Computed values

Compound, Symmetry, Case, Method, Remark, Result
RaCaSe₂, "R3̄m, rhombohedral", -, PET-MAD-S 1.6 (machine-learned potential), -, shear modulus (Hill average) 26.10 GPa; Young's modulus (Hill average) 64.49 GPa; elastic constant C11 70.69 GPa; elastic constant C12 22.81 GPa; elastic constant C13 27.53 GPa; elastic constant C33 68.85 GPa
HfMnGa, I4mm, -, PBEsol, -, bulk modulus 161 GPa
Ba₂MgCd₃Ge₄, "C222, orthorhombic", under biaxial strain of +0.5% in the (001) plane, PBEsol+D3(BJ), doubtful, density of states within about 0.2 eV of the Fermi level 0.371 states/eV per atom
Zn₂Sb, "P6₃/mmc, hexagonal", cell parameters taken from Au₂Sb, r2SCAN, -, theoretical band gap 0.00 eV